Computed values

## HgTe (F-43m)
PBE0 results
zone-center TO phonon frequency: 99.9 cm⁻¹
experiment: zone-centre TO phonon = 14.6 meV (zincblende, 4 K)